{"formula": "amorphous Al2O3 (7.2 OH/nm²) after the reaction Mo(C6H6)2 → Mo(C6H6)* + C6H6", "case": "reaction Mo(C6H6)* + H2 → MoH(C6H6·H)*, 10 Pa gas pressure, 1.11 nm² cell", "xc": "transition-state theory on rev-vdW-DF2//r2SCAN+rVV10", "remark": "not checked against measurements; a lower path may exist; one patch of a glass that a learned potential made; the precursor's own reaction is doubtful; the product can fall back, so it assumes a further step that takes 1 s; the slab has a lower form; with estimated vibrations", "log10 of the net rate per site in s⁻¹ at 150 °C, ignoring competing reactions": -14.1, "log10 of the net rate per site in s⁻¹ at 250 °C, ignoring competing reactions": -13.5, "log10 of the net rate per site in s⁻¹ at 350 °C, ignoring competing reactions": -13.2, "log10 of the net rate per site in s⁻¹ at 450 °C, ignoring competing reactions": -12.9}
{"formula": "methylated amorphous SiO2 (a model of SiOCH), with 2.8 Si-CH3 and 1.4 OH per nm²", "case": "reaction O-H* + Si(OH)(OtBu)3 → O-Si(OH)(OtBu)2* + tBuOH (Si(OH)(OtBu)3 = tris(tert-butoxy)(hydroxy)silane), 1.45 nm² cell, gas at 10 Pa", "xc": "transition-state theory on optB88-vdW//r2SCAN+rVV10", "remark": "r2SCAN+rVV10 missed its lab check on sticking probabilities; one patch of a glass that a learned potential made; the slab may have a lower form", "log10 of the net rate per site in s⁻¹ at 150 °C, ignoring competing reactions": -1.8, "log10 of the net rate per site in s⁻¹ at 250 °C, ignoring competing reactions": -2.2, "log10 of the net rate per site in s⁻¹ at 350 °C, ignoring competing reactions": -2.5, "log10 of the net rate per site in s⁻¹ at 450 °C, ignoring competing reactions": -2.7}
{"formula": "amorphous TiO2 with 4.1×10¹⁴ OH/cm²", "case": "reaction Ti(NMe2)4 → Ti(NMe2)3* + NMe2* (Ti(NMe2)4 = tetrakis(dimethylamido)titanium), 10 Pa gas pressure, 1.46 nm² cell", "xc": "transition-state theory on rev-vdW-DF2//r2SCAN+rVV10", "remark": "this method missed its lab check on sticking probabilities; a higher saddle may lie on the way; one patch of a glass that a learned potential made; the product can fall back, so it assumes a further step that takes 1 s; with estimated vibrations", "log10 of the net rate per site in s⁻¹ at 150 °C, ignoring competing reactions": -2.5, "log10 of the net rate per site in s⁻¹ at 250 °C, ignoring competing reactions": -5.9, "log10 of the net rate per site in s⁻¹ at 350 °C, ignoring competing reactions": -8.2, "log10 of the net rate per site in s⁻¹ at 450 °C, ignoring competing reactions": -9.9}
{"formula": "Cu2O(100) with 5.6 bridging OH per nm² (a model of copper's native oxide)", "case": "reaction Mo(MeCp)(CO)2(NO) → Mo(MeCp)(CO)(NO)* + CO (Mo(MeCp)(CO)2(NO) = dicarbonyl(methylcyclopentadienyl)(nitrosyl)molybdenum), 1.43 nm² cell, gas at 10 Pa", "xc": "transition-state theory on r2SCAN+rVV10", "remark": "this method missed its lab check on sticking probabilities; with estimated vibrations", "log10 of the net rate per site in s⁻¹ at 150 °C, ignoring competing reactions": -8.1, "log10 of the net rate per site in s⁻¹ at 250 °C, ignoring competing reactions": -7.0, "log10 of the net rate per site in s⁻¹ at 350 °C, ignoring competing reactions": -6.1, "log10 of the net rate per site in s⁻¹ at 450 °C, ignoring competing reactions": -5.5}
{"formula": "amorphous Si3N4, surface groups: 4.3 NH2/nm² + 4.3 NH/nm²", "case": "reaction Hthd → thd* + H* (by O-H scission, opening one of the surface's Si-N bonds; Hthd = 2,2,6,6-tetramethyl-3,5-heptanedione (enol)), 10 Pa gas pressure, 2.33 nm² cell", "xc": "transition-state theory on optB88-vdW//r2SCAN+rVV10", "remark": "r2SCAN+rVV10 missed its lab check on sticking probabilities; its edge-sharing tetrahedra may be unusually reactive; one patch of a glass that a learned potential made; the product can fall back, so it assumes a further step that takes 1 s; the slab has a lower form; with estimated vibrations", "log10 of the net rate per site in s⁻¹ at 150 °C, ignoring competing reactions": -6.6, "log10 of the net rate per site in s⁻¹ at 250 °C, ignoring competing reactions": -8.2, "log10 of the net rate per site in s⁻¹ at 350 °C, ignoring competing reactions": -9.4, "log10 of the net rate per site in s⁻¹ at 450 °C, ignoring competing reactions": -10.2}
{"formula": "amorphous HfO2 with 6.7 OH per nm²", "case": "reaction O-H* + HfCp2Cl2 → O-Hf(C5H5)2Cl* + HCl (HfCp2Cl2 = dichlorobis(cyclopentadienyl)hafnium) at a full inhibitor layer of butanethiol (bound by BuSH + OH* → C4H9S* + H2O; 3.3 per nm²), less one molecule per cell,, 1.19 nm² cell, gas at 10 Pa", "xc": "transition-state theory on HSE06-D3(BJ)//r2SCAN+rVV10", "remark": "not checked against measurements; from a constrained structure, not a true saddle; one patch of a glass that a learned potential made; with estimated vibrations", "log10 of the net rate per site in s⁻¹ at 150 °C, ignoring competing reactions": 4.1, "log10 of the net rate per site in s⁻¹ at 250 °C, ignoring competing reactions": 4.0, "log10 of the net rate per site in s⁻¹ at 350 °C, ignoring competing reactions": 3.8}
{"formula": "bare ruthenium(0001)", "case": "reaction HfCp(NMe2)3 → Hf(C5H5)(NMe2)2* + NMe2* (HfCp(NMe2)3 = (cyclopentadienyl)tris(dimethylamido)hafnium), 10 Pa gas pressure, 1.01 nm² cell", "xc": "transition-state theory on rev-vdW-DF2//r2SCAN+rVV10", "remark": "this method missed its lab check on sticking probabilities; crowded by its periodic images; the product can fall back, so it assumes a further step that takes 1 s; with estimated vibrations", "log10 of the net rate per site in s⁻¹ at 150 °C, ignoring competing reactions": -6.7, "log10 of the net rate per site in s⁻¹ at 250 °C, ignoring competing reactions": -5.5, "log10 of the net rate per site in s⁻¹ at 350 °C, ignoring competing reactions": -4.7, "log10 of the net rate per site in s⁻¹ at 450 °C, ignoring competing reactions": -4.9}
{"formula": "bare tungsten(110)", "case": "reaction [C4H10O3P]H* + Ru(EtCp)2 → [C4H10O3P]Ru(EtCp)* + EtCpH (Ru(EtCp)2 = bis(ethylcyclopentadienyl)ruthenium) at a full inhibitor layer of butylphosphonic acid (bound by BuPO3H2 → PC4H10O3* + ½ H2; 5.4 per nm²), less one molecule per cell,, 10 Pa gas pressure, 1.48 nm² cell", "xc": "transition-state theory on r2SCAN+rVV10", "remark": "not checked against measurements; from a constrained structure, not a true saddle; the final products' energy is unknown; the reference layer relaxed to a lower form; with estimated vibrations", "log10 of the net rate per site in s⁻¹ at 150 °C, ignoring competing reactions": -61.7, "log10 of the net rate per site in s⁻¹ at 250 °C, ignoring competing reactions": -50.3, "log10 of the net rate per site in s⁻¹ at 350 °C, ignoring competing reactions": -42.5}
{"formula": "bare molybdenum(110)", "case": "reaction MoO2Cl2 → MoO2Cl* + Cl* at a full inhibitor layer of hexafluoroacetylacetone (enol) (bound by Hhfac → C5HO2F6* + ½ H2; 2.6 per nm²), 10 Pa gas pressure, 1.54 nm² cell", "xc": "transition-state theory on r2SCAN+rVV10", "remark": "not checked against measurements; from a constrained structure, not a true saddle; other bonds change too; the top may be a constrained point on the way into the layer; with estimated vibrations", "log10 of the net rate per site in s⁻¹ at 250 °C, ignoring competing reactions": -14.5, "log10 of the net rate per site in s⁻¹ at 400 °C, ignoring competing reactions": -11.5, "log10 of the net rate per site in s⁻¹ at 550 °C, ignoring competing reactions": -9.5}
{"formula": "amorphous Ta2O5 with 4.7×10¹⁴ OH/cm²", "case": "reaction Hf(NMe2)4 → Hf(NMe2)3* + NMe2* (Hf(NMe2)4 = tetrakis(dimethylamido)hafnium), 10 Pa gas pressure, 1.27 nm² cell", "xc": "transition-state theory on HSE06-D3(BJ)//r2SCAN+rVV10", "remark": "r2SCAN+rVV10 missed its lab check on sticking probabilities; crowded by its periodic images; one patch of a glass that a learned potential made; the product can fall back, so it assumes a further step that takes 1 s; the slab has a lower form; with estimated vibrations", "log10 of the net rate per site in s⁻¹ at 150 °C, ignoring competing reactions": -2.8, "log10 of the net rate per site in s⁻¹ at 250 °C, ignoring competing reactions": -2.5, "log10 of the net rate per site in s⁻¹ at 350 °C, ignoring competing reactions": -4.6, "log10 of the net rate per site in s⁻¹ at 450 °C, ignoring competing reactions": -6.7}
{"formula": "TiN (100), bare", "case": "reaction Ru(EtCp)(dmpd) → Ru(dmpd)* + EtCp* (Ru(EtCp)(dmpd) = (2,4-dimethylpentadienyl)(ethylcyclopentadienyl)ruthenium) at a full inhibitor layer of trimethoxy(propyl)silane (bound by Si(nPr)(OMe)3 → SiC5H13O2* + CH3O*; 1.7 per nm²), 10 Pa gas pressure, 1.78 nm² cell", "xc": "transition-state theory on optB88-vdW//r2SCAN+rVV10", "remark": "not checked against measurements; a product has no bond to the surface, and might desorb; a spectator ligand has slipped on or left its metal; from a constrained structure, not a true saddle; its electronic state is in doubt; the product can fall back, so it assumes a further step that takes 1 s; with estimated vibrations", "log10 of the net rate per site in s⁻¹ at 150 °C, ignoring competing reactions": -30.2, "log10 of the net rate per site in s⁻¹ at 250 °C, ignoring competing reactions": -24.7, "log10 of the net rate per site in s⁻¹ at 350 °C, ignoring competing reactions": -22.0}
{"formula": "bare copper(111)", "case": "reaction [C6H6N]* + RuCp2 → C5H5* + [C6H6N]Ru(C5H5) (RuCp2 = bis(cyclopentadienyl)ruthenium) at a full inhibitor layer of aniline (bound by aniline → C6H6N* + ½ H2; 5.4 per nm²), less one molecule per cell,, 10 Pa gas pressure, 1.48 nm² cell", "xc": "transition-state theory on r2SCAN+rVV10", "remark": "not checked against measurements; a higher saddle may lie on the way; a lower path may exist; an inhibitor lifts off the surface, over an unknown barrier; from a constrained structure, not a true saddle; with estimated vibrations", "log10 of the net rate per site in s⁻¹ at 150 °C, ignoring competing reactions": -40.0, "log10 of the net rate per site in s⁻¹ at 250 °C, ignoring competing reactions": -32.3, "log10 of the net rate per site in s⁻¹ at 350 °C, ignoring competing reactions": -27.1}
{"formula": "bare C54-TiSi2(001)", "case": "reaction HfCl4 → HfCl3* + Cl* at a full inhibitor layer of 3-hexyne (bound by hexyne → C6H9* + H*; 2.6 per nm²), less one molecule per cell,, 1.57 nm² cell, gas at 10 Pa", "xc": "transition-state theory on r2SCAN+rVV10", "remark": "not checked against measurements; from a constrained structure, not a true saddle; the product can fall back, so it assumes a further step that takes 1 s; the slab has a lower form; with estimated vibrations", "log10 of the net rate per site in s⁻¹ at 150 °C, ignoring competing reactions": -6.4, "log10 of the net rate per site in s⁻¹ at 250 °C, ignoring competing reactions": -5.2, "log10 of the net rate per site in s⁻¹ at 350 °C, ignoring competing reactions": -4.4}
{"formula": "hydroxylated m-ZrO2(-111) with 4.5 × 10¹⁴ bridging OH/cm²", "case": "reaction O-H* + Mo(MeCp)(CO)2(NO) → O-Mo(CO)2(NO)* + MeCpH (Mo(MeCp)(CO)2(NO) = dicarbonyl(methylcyclopentadienyl)(nitrosyl)molybdenum), 10 Pa gas pressure, 1.33 nm² cell", "xc": "transition-state theory on r2SCAN+rVV10", "remark": "this method missed its lab check on sticking probabilities; with estimated vibrations", "log10 of the net rate per site in s⁻¹ at 150 °C, ignoring competing reactions": -1.2, "log10 of the net rate per site in s⁻¹ at 250 °C, ignoring competing reactions": -1.3, "log10 of the net rate per site in s⁻¹ at 350 °C, ignoring competing reactions": -1.3, "log10 of the net rate per site in s⁻¹ at 450 °C, ignoring competing reactions": -1.4}